First-principles data

## Pb single atom on defective free-standing 1H-MoSe2 monolayer with a four-atom vacancy (1 Mo + 3 neighbouring Se) cut from the upper side, relaxed adsorption configuration, approached from below
r2SCAN+rVV10 results
Bader charge of Pb: 0.58 e
Hirshfeld moment of Pb: 0.21 μB
net spin moment: 2 μB
shortest Pb-Mo distance: 3.02 Å

## one Pb atom on a free-standing GaS monolayer missing one S atom from its upper face, in its adsorbed configuration, reached from the upper face
r2SCAN+rVV10 results
Bader charge of Pb: 0.25 e
Hirshfeld moment of Pb: 0.77 μB
net spin moment: 2 μB
shortest Pb-Ga distance: 2.90 Å